Calculated properties

DFT (r2SCAN) run on CaUO2(SeO3)2 [#2] finished: bulk over shear modulus = 1.74, longitudinal sound speed = 3.66 km/s, transverse sound speed = 2.09 km/s, mean sound speed = 2.32 km/s, Debye temperature = 278 K, minimum lattice thermal conductivity = 0.71 W/(m K)
DFT (r2SCAN) run on TiRuAl2 intermetallic [#216] finished: bulk over shear modulus = 2.77, longitudinal sound speed = 6.62 km/s, transverse sound speed = 3.27 km/s, mean sound speed = 3.67 km/s, Debye temperature = 450 K, minimum lattice thermal conductivity = 1.2 W/(m K)
r2SCAN+rVV10 run on SrGeSe2 [#15] finished: bulk over shear modulus = 1.98, longitudinal sound speed = 3.57 km/s, transverse sound speed = 1.96 km/s, mean sound speed = 2.19 km/s, Debye temperature = 214 K, minimum lattice thermal conductivity = 0.45 W/(m K)
r2SCAN+rVV10 run on C20H12Cl4N2O2 [#2] finished: bulk over shear modulus = 1.82, longitudinal sound speed = 3.85 km/s, transverse sound speed = 2.17 km/s, mean sound speed = 2.41 km/s, Debye temperature = 319 K, minimum lattice thermal conductivity = 0.90 W/(m K)
DFT (r2SCAN) run on titanium iridium phosphide Ti6IrP2 [#189] (remark: metallic, and in good metals electrons carry most of the heat) finished: bulk over shear modulus = 1.96, longitudinal sound speed = 6.36 km/s, transverse sound speed = 3.51 km/s, mean sound speed = 3.91 km/s, Debye temperature = 468 K, minimum lattice thermal conductivity = 1.2 W/(m K)
DFT (r2SCAN) run on Zr4AgZn5 [P4/mmm] (remark: metallic, and in good metals electrons carry most of the heat) finished: bulk over shear modulus = 2.68, longitudinal sound speed = 4.73 km/s, transverse sound speed = 2.36 km/s, mean sound speed = 2.65 km/s, Debye temperature = 302 K, minimum lattice thermal conductivity = 0.77 W/(m K)
r2SCAN+rVV10 run on C22H46N6S2 [#2] finished: bulk over shear modulus = 2.69, longitudinal sound speed = 3.91 km/s, transverse sound speed = 1.95 km/s, mean sound speed = 2.19 km/s, Debye temperature = 325 K, minimum lattice thermal conductivity = 1.1 W/(m K)
DFT (r2SCAN) run on Ti6SnSb [Pm-3] (remark: metallic, and in good metals electrons carry most of the heat) finished: bulk over shear modulus = 1.86, longitudinal sound speed = 5.67 km/s, transverse sound speed = 3.17 km/s, mean sound speed = 3.53 km/s, Debye temperature = 400 K, minimum lattice thermal conductivity = 0.97 W/(m K)
DFT (r2SCAN) run on Y4AsP3 [Cmmm] (remark: metallic, and in good metals electrons carry most of the heat) finished: bulk over shear modulus = 1.40, longitudinal sound speed = 6.06 km/s, transverse sound speed = 3.66 km/s, mean sound speed = 4.05 km/s, Debye temperature = 422 K, minimum lattice thermal conductivity = 0.91 W/(m K)
DFT (r2SCAN) run on Hf4NiPt3 intermetallic [#6] (remark: metallic, and in good metals electrons carry most of the heat) finished: bulk over shear modulus = 3.43, longitudinal sound speed = 4.03 km/s, transverse sound speed = 1.85 km/s, mean sound speed = 2.08 km/s, Debye temperature = 236 K, minimum lattice thermal conductivity = 0.62 W/(m K)
DFT (r2SCAN) run on Rb3MgH5 [I4/mcm] finished: bulk over shear modulus = 1.38, longitudinal sound speed = 3.34 km/s, transverse sound speed = 2.03 km/s, mean sound speed = 2.24 km/s, Debye temperature = 241 K, minimum lattice thermal conductivity = 0.54 W/(m K)
DFT (r2SCAN) run on Co5Al intermetallic [#189] (remark: metallic, and in good metals electrons carry most of the heat) finished: bulk over shear modulus = 2.56, longitudinal sound speed = 6.19 km/s, transverse sound speed = 3.14 km/s, mean sound speed = 3.52 km/s, Debye temperature = 470 K, minimum lattice thermal conductivity = 1.4 W/(m K)
DFT (r2SCAN) run on Mn16SiC4 [C2/m] (remark: metallic, and in good metals electrons carry most of the heat) finished: bulk over shear modulus = 1.27, longitudinal sound speed = 5.80 km/s, transverse sound speed = 3.60 km/s, mean sound speed = 3.97 km/s, Debye temperature = 526 K, minimum lattice thermal conductivity = 1.4 W/(m K)
DFT (r2SCAN) run on Mg3Au intermetallic [#165] (remark: metallic, and in good metals electrons carry most of the heat) finished: bulk over shear modulus = 1.89, longitudinal sound speed = 4.41 km/s, transverse sound speed = 2.46 km/s, mean sound speed = 2.74 km/s, Debye temperature = 301 K, minimum lattice thermal conductivity = 0.71 W/(m K)
r2SCAN+rVV10 run on rubidium chromium tin selenide RbCrSnSe4 [#6] finished: bulk over shear modulus = 1.76, longitudinal sound speed = 3.50 km/s, transverse sound speed = 1.99 km/s, mean sound speed = 2.21 km/s, Debye temperature = 214 K, minimum lattice thermal conductivity = 0.44 W/(m K)
DFT (r2SCAN) run on TiCoIn intermetallic [#189] (remark: metallic, and in good metals electrons carry most of the heat) finished: bulk over shear modulus = 3.23, longitudinal sound speed = 4.87 km/s, transverse sound speed = 2.28 km/s, mean sound speed = 2.57 km/s, Debye temperature = 305 K, minimum lattice thermal conductivity = 0.84 W/(m K)
DFT (r2SCAN) run on La3ScAl8 intermetallic [#156] (remark: metallic, and in good metals electrons carry most of the heat) finished: bulk over shear modulus = 1.52, longitudinal sound speed = 5.59 km/s, transverse sound speed = 3.31 km/s, mean sound speed = 3.66 km/s, Debye temperature = 393 K, minimum lattice thermal conductivity = 0.88 W/(m K)
DFT (r2SCAN) run on Zr3NiIrPtAl3 [#174] (remark: metallic, and in good metals electrons carry most of the heat) finished: bulk over shear modulus = 2.41, longitudinal sound speed = 5.40 km/s, transverse sound speed = 2.79 km/s, mean sound speed = 3.12 km/s, Debye temperature = 362 K, minimum lattice thermal conductivity = 0.92 W/(m K)
DFT (r2SCAN) run on TiMnPt2 [P4/mmm] (remark: metallic, and in good metals electrons carry most of the heat) finished: bulk over shear modulus = 2.20, longitudinal sound speed = 4.75 km/s, transverse sound speed = 2.53 km/s, mean sound speed = 2.82 km/s, Debye temperature = 342 K, minimum lattice thermal conductivity = 0.90 W/(m K)
r2SCAN+rVV10 run on CaCo intermetallic [#166] (remark: metallic, and in good metals electrons carry most of the heat) finished: bulk over shear modulus = 2.19, longitudinal sound speed = 4.19 km/s, transverse sound speed = 2.23 km/s, mean sound speed = 2.50 km/s, Debye temperature = 255 K, minimum lattice thermal conductivity = 0.57 W/(m K)
DFT (r2SCAN) run on magnesium cadmium zinc oxide Mg14CdZnO16 [#47] finished: bulk over shear modulus = 1.40, longitudinal sound speed = 8.82 km/s, transverse sound speed = 5.34 km/s, mean sound speed = 5.90 km/s, Debye temperature = 826 K, minimum lattice thermal conductivity = 2.4 W/(m K)
DFT (r2SCAN) run on NaGaH3BP2O10 [#15] finished: bulk over shear modulus = 1.43, longitudinal sound speed = 6.55 km/s, transverse sound speed = 3.94 km/s, mean sound speed = 4.36 km/s, Debye temperature = 613 K, minimum lattice thermal conductivity = 1.8 W/(m K)
DFT (r2SCAN) run on BaSi7P10 [#1] finished: bulk over shear modulus = 1.44, longitudinal sound speed = 6.31 km/s, transverse sound speed = 3.79 km/s, mean sound speed = 4.19 km/s, Debye temperature = 455 K, minimum lattice thermal conductivity = 1.0 W/(m K)
DFT (r2SCAN) run on HfTi5Al3 intermetallic [#193] (remark: metallic, and in good metals electrons carry most of the heat) finished: bulk over shear modulus = 1.55, longitudinal sound speed = 6.24 km/s, transverse sound speed = 3.68 km/s, mean sound speed = 4.07 km/s, Debye temperature = 471 K, minimum lattice thermal conductivity = 1.1 W/(m K)
DFT (r2SCAN) run on Sc5RuIr4 intermetallic [#123] (remark: metallic, and in good metals electrons carry most of the heat) finished: bulk over shear modulus = 2.06, longitudinal sound speed = 5.12 km/s, transverse sound speed = 2.78 km/s, mean sound speed = 3.11 km/s, Debye temperature = 363 K, minimum lattice thermal conductivity = 0.92 W/(m K)
DFT (r2SCAN) run on ScPtAu2 intermetallic [#139] (remark: metallic, and in good metals electrons carry most of the heat) finished: bulk over shear modulus = 3.87, longitudinal sound speed = 3.74 km/s, transverse sound speed = 1.64 km/s, mean sound speed = 1.85 km/s, Debye temperature = 214 K, minimum lattice thermal conductivity = 0.59 W/(m K)
DFT (r2SCAN) run on HfZr4N [C2/c] (remark: metallic, and in good metals electrons carry most of the heat) finished: bulk over shear modulus = 1.99, longitudinal sound speed = 5.11 km/s, transverse sound speed = 2.80 km/s, mean sound speed = 3.12 km/s, Debye temperature = 343 K, minimum lattice thermal conductivity = 0.81 W/(m K)
DFT (r2SCAN) run on Sr2MgNiIn6 intermetallic [#164] (remark: metallic, and in good metals electrons carry most of the heat) finished: bulk over shear modulus = 2.14, longitudinal sound speed = 3.51 km/s, transverse sound speed = 1.88 km/s, mean sound speed = 2.10 km/s, Debye temperature = 210 K, minimum lattice thermal conductivity = 0.46 W/(m K)
DFT (r2SCAN) run on LaZn2InAl intermetallic [#119] (remark: metallic, and in good metals electrons carry most of the heat) finished: bulk over shear modulus = 1.51, longitudinal sound speed = 4.68 km/s, transverse sound speed = 2.78 km/s, mean sound speed = 3.07 km/s, Debye temperature = 331 K, minimum lattice thermal conductivity = 0.74 W/(m K)
DFT (r2SCAN) run on lanthanum cobalt tin carbide La2Co2SnC [#71] (remark: metallic, and in good metals electrons carry most of the heat) finished: bulk over shear modulus = 2.85, longitudinal sound speed = 4.22 km/s, transverse sound speed = 2.06 km/s, mean sound speed = 2.32 km/s, Debye temperature = 253 K, minimum lattice thermal conductivity = 0.63 W/(m K)
r2SCAN+rVV10 run on C10H8F3LiN4O [#2] finished: bulk over shear modulus = 2.69, longitudinal sound speed = 3.75 km/s, transverse sound speed = 1.87 km/s, mean sound speed = 2.10 km/s, Debye temperature = 289 K, minimum lattice thermal conductivity = 0.89 W/(m K)
DFT (r2SCAN) run on B4TeO8 [C2/c] finished: bulk over shear modulus = 1.26, longitudinal sound speed = 8.03 km/s, transverse sound speed = 4.99 km/s, mean sound speed = 5.50 km/s, Debye temperature = 797 K, minimum lattice thermal conductivity = 2.4 W/(m K)